DFT results

* monoclinic hafnium dioxide [P2₁/c], Cuᵢ–Si_{Hf} center, charge +2, spin 1/2, about C1 symmetry, nucleus: Hf with 7 O at 2.08 to 2.21 Å and 1 Cu at 2.74 Å, 2.74 Å from the atom with the most spin: r²SCAN on HSE06 geometries (remark: hardly checked against measurements for such a metal; the isotropic part lacks core polarization) A_iso(¹⁷⁷Hf) -4.20 MHz, axial part (A∥ − A_iso)/2 of the ¹⁷⁷Hf hyperfine tensor -0.20 MHz